Simulation summary

At the HSE06 level, VHfS$_4$ (C2/m) shows a computed minimum direct band gap of 0.55 eV.
According to r2SCAN+rVV10, ZrCoRbSe$_3$ (P2$_1$/m) has a computed minimum direct band gap of 0.65 eV.
According to r2SCAN+rVV10, CrBeCsSe$_3$ (Cmcm) has a computed minimum direct band gap of 1.21 eV.
According to HSE06, TcI4 (P2/c) has a computed minimum direct band gap of 1.45 eV.
According to HSE06, BaUO$_6$PF (P2$_1$/c) has a computed minimum direct band gap of 4.27 eV, a computed E$_g$^SOC of 3.99 eV and a computed SOC-corrected minimum direct gap of 3.99 eV.
At the HSE06 level, PuLi$_8$S$_6$ (R$\bar{3}$) shows a computed minimum direct band gap of 2.20 eV.
According to r²SCAN, HgTlNa$_2$F$_8$ (P$\bar{1}$) has a computed minimum direct band gap of 1.01 eV and a computed E$_g$^SOC of 0.94 eV.
At the HSE06 level, SnNa$_4$Te$_4$ (P2$_1$2$_1$2$_1$) shows a computed minimum direct band gap of 1.73 eV, a computed E$_g$^SOC of 1.59 eV and a computed SOC-corrected minimum direct gap of 1.59 eV.
At the HSE06 level, NiKFr$_2$F$_6$ (I4/mmm) shows a computed minimum direct band gap of 3.13 eV and a computed E$_g$^SOC of 3.10 eV.
At the HSE06 level, PaLaCa$_2$Se$_6$ (R3) shows a computed minimum direct band gap of 2.87 eV, a computed E$_g$^SOC of 2.63 eV and a computed SOC-corrected minimum direct gap of 2.63 eV.
According to HSE06, K5SbO4Br2 (Amm2) has a computed minimum direct band gap of 3.82 eV, a computed E$_g$^SOC of 3.62 eV and a computed SOC-corrected minimum direct gap of 3.76 eV.
According to HSE06, Ac$_2$PrCs$_3$Te$_6$ (C2/m) (remark: 4f levels left out) has a computed minimum direct band gap of 2.64 eV, a computed E$_g$^SOC of 2.02 eV and a computed SOC-corrected minimum direct gap of 2.46 eV.
At the HSE06 level, NaIn3F6 (Fm-3m) shows a computed minimum direct band gap of 4.06 eV and a computed E$_g$^SOC of 4.04 eV.
At the HSE06 level, C7H8O2 (P21/c) shows a computed minimum direct band gap of 6.18 eV and a computed E$_g$^SOC of 6.18 eV.
According to r2SCAN+rVV10, AuBiSe$_2$ (R$\bar{3}$m) has a computed minimum direct band gap of 1.54 eV and a computed E$_g$^SOC of 0.35 eV.
At the HSE06 level, Na$_2$Ba$_2$B$_{10}$O$_{19}$H$_2$ (C2) shows a computed minimum direct band gap of 6.62 eV and a computed E$_g$^SOC of 6.62 eV.